First-principles data

formula	space group	functional	mean spacing of the layers [Å]
ZrTiS4	P2/m, no. 10	HSE06+D3	5.903
AsP	P2/m	rVV10	3.784
CuRuBr6	C2/m	r²SCAN+D3(BJ)	5.456
ZrVSe4	P2/m, no. 10	rVV10	6.088
V2MoTe6	C2/m, no. 12	r²SCAN+D3(BJ)	6.860
SnPtS2Se2	C2/m, no. 12	HSE06+D3	5.796
PbCdBr2I2	C2/m, no. 12	r²SCAN+D3(BJ)	6.653
HfZrTiS6	Cm	HSE06+D3	5.963
ScSb3Se4Te2	Pm, no. 6	HSE06+D3	9.877
InSbTe3	P2/m	r²SCAN+D3(BJ)	10.21
TiSn3S3Se5	Pm, no. 6	HSE06+D3	6.215
Sn4GeS5Se5	Cm, no. 8	HSE06+D3	6.199